## Tl5AcSe4 in C2/m
r2SCAN+rVV10 shifted to the HSE06 gap results
zero-frequency electronic refractive index: 3.15
optical permittivity ε_opt: 9.92
n(589 nm): 3.84
birefringence Δn at long wavelengths: 0.159
Δn at 589 nm: 0.270
E_onset (direct absorption, α = 1/μm): 1.67 eV

## Sn2SrSe3 in No. 71
r2SCAN+rVV10 shifted to the HSE06 gap results
zero-frequency electronic refractive index: 3.84
optical permittivity ε_opt: 14.8
n(589 nm): 4.32
birefringence Δn at long wavelengths: 0.911
Δn at 589 nm: 0.986
E_onset (direct absorption, α = 1/μm): 1.12 eV

## C7H19Cl2CuN3 in No. 2
r2SCAN+rVV10 shifted to the HSE06 gap results
zero-frequency electronic refractive index: 1.66
optical permittivity ε_opt: 2.75
n(589 nm): 1.68
birefringence Δn at long wavelengths: 0.066
Δn at 589 nm: 0.087
Abbe number: 32

## SnK2As2 in No. 72
r2SCAN+rVV10 shifted to the HSE06 gap results
zero-frequency electronic refractive index: 2.56
optical permittivity ε_opt: 6.54
n(589 nm): 3.11
birefringence Δn at long wavelengths: 0.357
Δn at 589 nm: 0.340
E_onset (direct absorption, α = 1/μm): 2.08 eV